Computed values

## CaMn2F6 (P-31m), ion: F, by: vacancy, directions: 3
a search for hops corrected in HSE06 (with a learned potential, which alone relaxed some or all structures) results
remark: here with no correction for the supercell's size
migration barrier for F by vacancies in all three directions, by HSE06: 0.63 eV